Computed values

Calculations on Zn₃TeO₆ (space group P2₁/c) with r2SCAN shifted to the HSE06 gap yield a RI (long-wavelength limit) of 1.99, a clamped-ion dielectric permittivity ε(∞) of 3.97, a real part of the complex refractive index at 589 nm of 2.03, a long-wavelength Δn of 0.016, a birefringence at a wavelength of 589 nm of 0.016 and an Abbe value of 32. Calculations on ZrSeS (space group Pmn2₁) with r2SCAN+rVV10 shifted to the HSE06 gap yield a RI (long-wavelength limit) of 3.03, a clamped-ion dielectric permittivity ε(∞) of 9.21, a real part of the complex refractive index at 589 nm of 4.05, a long-wavelength Δn of 0.535, a birefringence at a wavelength of 589 nm of 1.246 and a direct-transition absorption onset at α = 1 × 10⁴ cm⁻¹ of 1.43 eV.